MACE-MPA-0 (machine-learned potential) predicts that orthorhombic Y4SnPTe2 (Imma) (C2/m chemical order, 62% hetero-pairs) has a volume of 28.2 Å³ per atom.